1. AgBI4 (No. 112): r2SCAN+rVV10 formation energy -0.09 eV/atom